{"compound": "Lu2Mo2O7", "space_group": "I41/a", "system": "element: Lu", "method": "harmonic phonons (r2SCAN+U, with PBEsol+U's Born charges)", "RMS displacement of Lu along one axis at 0 K (r2SCAN+U) [Å]": 0.0368, "RMS displacement of Lu along one axis at 298 K (r2SCAN+U) [Å]": 0.104}